Computed values

compound  symmetry  case  functional  result
Mg4Ge2SnSiN8  P1  -  optB88-vdW  electron effective mass 0.25 m_e
BiAuO3  Ama2  -  PBEsol  lattice constant a 5.624 Å; lattice constant b 13.20 Å; lattice constant c 3.953 Å; density 10.27 g/cm³; mean distance to the nearest neighbour 2.067 Å; shortest distance between two atoms 1.980 Å
W3MoS6Se2  Cm  -  HSE03  calculated band gap 1.19 eV
CsRbCd8As6  P2/m  -  PBE  formation energy -0.27 eV/atom
NiB  -  slab model of the (001) surface, thickness ~9 Å, P replacing the outermost B atoms  PBE  calculated band gap 0.00 eV
(001) rutile GeO2 surface  P42/mnm  d_slab = 5.8 Å  PBE  mean distance to the nearest neighbour 1.810 Å; distance between the film's outermost nuclei 6.315 Å; shortest distance between two atoms 1.810 Å
RbSrAu10  P6/mmm  -  SevenNet-0 (machine-learned potential)  shear modulus (Hill average) 17.31 GPa; Young's modulus (Hill average) 48.31 GPa; elastic constant C11 90.04 GPa; elastic constant C12 56.43 GPa; elastic constant C13 72.07 GPa; elastic constant C33 148.3 GPa
NaCl-type ScP  -  neutral Sc self-interstitial, cell size N_atoms = 32  PW91  density of states within about 0.4 eV of the Fermi level 0.225 states/eV per atom